Computed values

AlGa<sub>2</sub>N<sub>2</sub>As (#156), neutral vacant As site (Va<sub>As</sub>), 24-site supercell, all Δμ = 0 relative to the elemental phases; DFT-PBEsol; E<sub>form</sub>: -0.87 eV
WMoRu6 (P-6m2), neutral N interstitial, 24-atom cell, from the pure elements; MACE-MPA-0 (machine-learned potential); E<sub>form</sub>: 0.77 eV
SnAlLi<sub>5</sub>Ag (#160), neutral vacant Li site (Va<sub>Li</sub>) (next to 3 Ag, 3 Al, 7 Li and 1 Sn), 32-site supercell, all Δμ = 0 relative to the elemental phases; DFT-PBEsol (remark: doubtful); E<sub>form</sub>: 1.13 eV
AlPtMo<sub>6</sub> (#200), neutral vacant Pt site (Va<sub>Pt</sub>), 32-site supercell, all Δμ = 0 relative to the elemental phases; DFT-PBE (remark: doubtful: it includes the strain energy of another functional's geometry); E<sub>form</sub>: 3.96 eV